formula  system  theory  remark  result
free pair of neutral tantalum and lead atoms  lowest potential curve found, separated-atom asymptote set to zero  scalar-relativistic CCSD(T)  not checked against measurements; lacks spin-orbit coupling, which matters here  energy relative to the separated atoms at R = 2.2 Å -0.260 eV; energy relative to the separated atoms at R = 2.4 Å -1.381 eV
an isolated pair of neutral Tc and Re atoms  lowest electronic state found, relative to the separate atoms  scalar-relativistic ωB97M-V  not checked against measurements; lacks spin-orbit coupling, which matters here  energy relative to the separated atoms at R = 1.8 Å -0.314 eV; energy relative to the separated atoms at R = 2 Å -1.139 eV
free pair of neutral lutetium and mercury atoms  lowest potential curve found, separated-atom asymptote set to zero  scalar-relativistic Hartree-Fock  not checked against measurements  energy relative to the separated atoms at R = 1.6 Å 26.70 eV; energy relative to the separated atoms at R = 1.8 Å 13.30 eV; energy relative to the separated atoms at R = 2 Å 6.843 eV; energy relative to the separated atoms at R = 2.2 Å 3.399 eV; energy relative to the separated atoms at R = 2.4 Å 1.605 eV; energy relative to the separated atoms at R = 2.6 Å 0.689 eV
free pair of neutral lanthanum and lead atoms  lowest potential curve found, separated-atom asymptote set to zero  scalar-relativistic r²SCAN  not checked against measurements; r2SCAN's free La atom has a configuration that isn't the lowest in CCSD(T); lacks spin-orbit coupling, which matters here  energy relative to the separated atoms at R = 2 Å 7.013 eV; energy relative to the separated atoms at R = 2.2 Å 1.842 eV; energy relative to the separated atoms at R = 2.4 Å -0.654 eV; energy relative to the separated atoms at R = 2.6 Å -1.642 eV
free pair of neutral osmium and mercury atoms  lowest potential curve found, separated-atom asymptote set to zero  scalar-relativistic Hartree-Fock  not checked against measurements; lacks spin-orbit coupling, which matters here  energy relative to the separated atoms at R = 2 Å 6.697 eV; energy relative to the separated atoms at R = 2.2 Å 3.080 eV; energy relative to the separated atoms at R = 2.4 Å 1.550 eV; energy relative to the separated atoms at R = 2.6 Å 0.945 eV
free pair of neutral hafnium and thallium atoms  lowest potential curve found, separated-atom asymptote set to zero  scalar-relativistic Hartree-Fock  not checked against measurements; lacks spin-orbit coupling, which matters here  energy relative to the separated atoms at R = 2 Å 6.859 eV; energy relative to the separated atoms at R = 2.2 Å 2.947 eV; energy relative to the separated atoms at R = 2.4 Å 1.074 eV; energy relative to the separated atoms at R = 2.6 Å 0.185 eV
free pair of neutral tantalum and mercury atoms  lowest potential curve found, separated-atom asymptote set to zero  scalar-relativistic ωB97M-V  not checked against measurements  energy relative to the separated atoms at R = 1 Å 321.4 eV; energy relative to the separated atoms at R = 1.1 Å 202.5 eV